Computed values

| Formula | System | Method | Average outward displacement of the defect's nearest neighbors [angstrom] | max. displacement of host atoms [angstrom] |
|---|---|---|---|---|
| rock salt NaI | neutral V_I defect, 32-atom cell | DFT (PBEsol) | -0.023 | 0.023 |
| In1 P1 | neutral P_In defect, 32-atom cell | DFT-LDA | -0.113 | 0.113 |